{"compound": "Ga7Te10", "space_group": "R32", "system": "+2% biaxial strain in the (0001) plane, other dimensions held", "method": "GGA-PBE", "strain energy [meV atom⁻¹]": 2.192, "⟨σ_∥⟩ (tension positive) [GPa]": 0.635}